Calculated properties

DFT (r2SCAN) run on Y2Zn3Ge (Pmm2) finished: field gradient Vzz (Ge) = -4.90 ×10²¹ V/m², field gradient's asymmetry (Ge) = 0.07, quadrupole coupling size (Ge) = 23.2 MHz, highest NQR line (Ge) = 3.87 MHz
DFT (r2SCAN) run on YPt4In6 (I-42m, #121) finished: electrons per atom (filled shells, In 5p) = 2.0, band centre from the Fermi level (filled shells, In 5p) = -3.28 eV
r2SCAN shifted to the HSE06 gap run on CaYO2Cl (C2/m, #12) finished: refractive index at long wavelengths = 1.78, electronic permittivity = 3.18, refractive index at 589 nm = 1.81, birefringence at long wavelengths = 0.022, birefringence at 589 nm = 0.024, Abbe number = 44
DFT (r2SCAN) run on LaZrCo10 (Pmmm) finished: electrons per atom (filled shells, Co 3d) = 7.8, band centre from the Fermi level (filled shells, Co 3d) = -2.73 eV